Within SG4, Zr3B4 [Immm] is found to have a density of states within about 0.2 eV of the Fermi energy of 0.469 states/eV per atom. Within DFT (LDA), BaCaCd2Ag2 [P-3m1] (at the lattice parameters of BaCaAu2Ag2) is found to have a density of states within about 0.2 eV of the Fermi energy of 0.588 states/eV per atom. Within SCAN+rVV10, WCu [Pmmn] is found to have a density of states within about 0.2 eV of the Fermi energy of 0.406 states/eV per atom and an average electron speed at the Fermi level of 5.509 10⁵ m/s. Within DFT-PBEsol, Pd3Au [I4/mmm] (at 4 GPa) is found to have a density of states within about 0.2 eV of the Fermi energy of 1.558 states/eV per atom and an average electron speed at the Fermi level of 2.501 10⁵ m/s. TiWS2Se2 [Cm] was studied in DFT-HSE06, where its density of states within about 0.2 eV of the Fermi energy equals 0.273 states/eV per atom. Within r²SCAN+rVV10, ScHfZnGa [P4mm] is found to have a density of states within about 0.2 eV of the Fermi energy of 0.332 states/eV per atom and an average electron speed at the Fermi level of 2.976 10⁵ m/s. VAlO3 [R-3] was studied in DFT-r2SCAN, where its density of states within about 0.2 eV of the Fermi energy equals 0.221 states/eV per atom, its spin polarization near the Fermi level equals 100 % and its maximum local spin moment equals 1.630 μ_B. RuPt3 [I4/mmm] (at the lattice parameters of RuIr3) was studied in DFT-HSE06, where its density of states within about 0.2 eV of the Fermi energy equals 0.778 states/eV per atom and its average electron speed at the Fermi level equals 5.210 10⁵ m/s. Within DFT-PBEsol, Ti2CuC [P63/mmc] is found to have a density of states within about 0.2 eV of the Fermi energy of 0.946 states/eV per atom, a Voigt–Reuss–Hill shear modulus of 27.53 GPa, a polycrystalline Young's modulus (Hill) of 77.71 GPa, an elastic stiffness constant C11 of 232.6 GPa, an elastic stiffness constant C12 of 149.4 GPa and an elastic stiffness constant C13 of 95.06 GPa. Ag3Ga [Pm-3m] (+0.8% (111) biaxial strain) was studied in DFT-HSE06, where its density of states within about 0.2 eV of the Fermi energy equals 0.284 states/eV per atom, its average electron speed at the Fermi level equals 12.75 10⁵ m/s, its E_strain equals 1.013 meV atom⁻¹ and its mean in-plane normal stress in the tension-positive convention equals 1.197 GPa. YPdP [P6_3/mmc] was studied in DFT-r2SCAN (remark: doubtful), where its density of states within about 0.2 eV of the Fermi energy equals 0.332 states/eV per atom. Within WC, VTiCN [R3m] (at 7.5 GPa) is found to have a density of states within about 0.2 eV of the Fermi energy of 0.408 states/eV per atom and an average electron speed at the Fermi level of 4.392 10⁵ m/s. NiAuCu2 [R3m] was studied in HISS, where its density of states within about 0.2 eV of the Fermi energy equals 0.275 states/eV per atom, its spin polarization near the Fermi level equals -21.96 % and its maximum local spin moment equals 1.264 μ_B. Within optB86b-vdW, Sr2CuO4 [I4/mmm] (at 4 GPa) is found to have a density of states within about 0.2 eV of the Fermi energy of 0.594 states/eV per atom. Within MS0, BaAuPb3 [I4mm] (on the lattice of BaAuIn3) is found to have a density of states within about 0.2 eV of the Fermi energy of 0.363 states/eV per atom. InGa3Sb3As [Cm] was studied in DFT-HSE06, where its density of states within about 0.2 eV of the Fermi energy equals 0.008 states/eV per atom.